Calculations on Ti₂Co₆C (Fm3̄m) with r²SCAN yield an optical reflectivity R at 450 nm of 68 %, an optical reflectivity R at 550 nm of 65 %, an optical reflectivity R at 633 nm of 63 % and an optical reflectivity R at 650 nm of 62 %. Calculations on PdPtZn (Pm) with r²SCAN yield an optical reflectivity R at 450 nm of 56 %, an optical reflectivity R at 550 nm of 61 %, an optical reflectivity R at 633 nm of 65 % and an optical reflectivity R at 650 nm of 65 %. With r²SCAN, we obtain for Hf₂TiFe₃ (P4/mmm) an optical reflectivity R at 450 nm of 55 %, an optical reflectivity R at 550 nm of 53 %, an optical reflectivity R at 633 nm of 51 % and an optical reflectivity R at 650 nm of 51 %. Calculations on VMnIr₆ (P4/mmm) with r²SCAN yield an optical reflectivity R at 450 nm of 68 %, an optical reflectivity R at 550 nm of 68 %, an optical reflectivity R at 633 nm of 67 % and an optical reflectivity R at 650 nm of 67 %. Calculations on Ta₃SiN (Cmcm) with r²SCAN yield an optical reflectivity R at 450 nm of 52 %, an optical reflectivity R at 550 nm of 51 %, an optical reflectivity R at 633 nm of 56 % and an optical reflectivity R at 650 nm of 57 %. Calculations on Ca₃Ga₈ (Immm) with r²SCAN yield an optical reflectivity R at 450 nm of 56 %, an optical reflectivity R at 550 nm of 57 %, an optical reflectivity R at 633 nm of 57 % and an optical reflectivity R at 650 nm of 57 %. With r²SCAN, we obtain for ZrPd₉Cu₂ (P4/mmm) an optical reflectivity R at 450 nm of 57 %, an optical reflectivity R at 550 nm of 59 %, an optical reflectivity R at 633 nm of 59 % and an optical reflectivity R at 650 nm of 61 %. Calculations on Ba₃PdAg (Cmcm) with r²SCAN yield an optical reflectivity R at 450 nm of 31 %, an optical reflectivity R at 550 nm of 47 %, an optical reflectivity R at 633 nm of 48 % and an optical reflectivity R at 650 nm of 49 %. Calculations on Ta₂NiAl₃ (R3̄m) with r²SCAN yield an optical reflectivity R at 450 nm of 52 %, an optical reflectivity R at 550 nm of 47 %, an optical reflectivity R at 633 nm of 49 % and an optical reflectivity R at 650 nm of 49 %. Calculations on kojonenite (Pd₇SnTe₂) with r²SCAN yield an optical reflectivity R at 450 nm of 43 %, an optical reflectivity R at 550 nm of 52 %, an optical reflectivity R at 633 nm of 61 % and an optical reflectivity R at 650 nm of 62 %. Calculations on Sr₂GaSnBi (Pmmn) with r2SCAN+rVV10 yield an optical reflectivity R at 450 nm of 37 %, an optical reflectivity R at 550 nm of 45 %, an optical reflectivity R at 633 nm of 43 % and an optical reflectivity R at 650 nm of 43 %. With r²SCAN, we obtain for Y₂Mg₂Ge₃ (C2/m) an optical reflectivity R at 450 nm of 43 %, an optical reflectivity R at 550 nm of 44 %, an optical reflectivity R at 633 nm of 48 % and an optical reflectivity R at 650 nm of 48 %. With r²SCAN, we obtain for Ru₆Al₅Si (Cmmm) an optical reflectivity R at 450 nm of 35 %, an optical reflectivity R at 550 nm of 22 %, an optical reflectivity R at 633 nm of 43 % and an optical reflectivity R at 650 nm of 55 %. With r²SCAN, we obtain for CaRuRhC₂ (I4̄m2) an optical reflectivity R at 450 nm of 36 %, an optical reflectivity R at 550 nm of 39 %, an optical reflectivity R at 633 nm of 41 % and an optical reflectivity R at 650 nm of 41 %. Calculations on Ru2In2Ga (P4/mbm) with r²SCAN yield an optical reflectivity R at 450 nm of 35 %, an optical reflectivity R at 550 nm of 44 %, an optical reflectivity R at 633 nm of 42 % and an optical reflectivity R at 650 nm of 42 %. Calculations on NdPdSb₂ (P4/nmm) with r²SCAN yield an optical reflectivity R at 450 nm of 46 %, an optical reflectivity R at 550 nm of 42 %, an optical reflectivity R at 633 nm of 53 % and an optical reflectivity R at 650 nm of 56 %. Calculations on La₂Ag₄ZnAl₃ (P4̄m2) with r²SCAN yield an optical reflectivity R at 450 nm of 55 %, an optical reflectivity R at 550 nm of 57 %, an optical reflectivity R at 633 nm of 58 % and an optical reflectivity R at 650 nm of 57 %. With r²SCAN, we obtain for PdPtSb (P4/nmm) an optical reflectivity R at 450 nm of 43 %, an optical reflectivity R at 550 nm of 52 %, an optical reflectivity R at 633 nm of 57 % and an optical reflectivity R at 650 nm of 58 %. Calculations on YNi₃ZnB (P6/mmm) with r²SCAN yield an optical reflectivity R at 450 nm of 40 %, an optical reflectivity R at 550 nm of 52 %, an optical reflectivity R at 633 nm of 61 % and an optical reflectivity R at 650 nm of 61 %. Calculations on SbAs₃ (Pmm2) with r²SCAN yield an optical reflectivity R at 450 nm of 64 %, an optical reflectivity R at 550 nm of 62 %, an optical reflectivity R at 633 nm of 60 % and an optical reflectivity R at 650 nm of 60 %. Calculations on VRh₆Al (P4/mmm) with r²SCAN yield an optical reflectivity R at 450 nm of 74 %, an optical reflectivity R at 550 nm of 75 %, an optical reflectivity R at 633 nm of 74 % and an optical reflectivity R at 650 nm of 75 %. With r²SCAN, we obtain for CaY₂Pt₃ (P4/mmm) an optical reflectivity R at 450 nm of 41 %, an optical reflectivity R at 550 nm of 57 %, an optical reflectivity R at 633 nm of 63 % and an optical reflectivity R at 650 nm of 63 %. Calculations on V₇Au (Pm3̄) with r²SCAN yield an optical reflectivity R at 450 nm of 58 %, an optical reflectivity R at 550 nm of 61 %, an optical reflectivity R at 633 nm of 66 % and an optical reflectivity R at 650 nm of 67 %. With r²SCAN, we obtain for ZnTi₄N₂S (P6̄m2) an optical reflectivity R at 450 nm of 52 %, an optical reflectivity R at 550 nm of 54 %, an optical reflectivity R at 633 nm of 53 % and an optical reflectivity R at 650 nm of 53 %.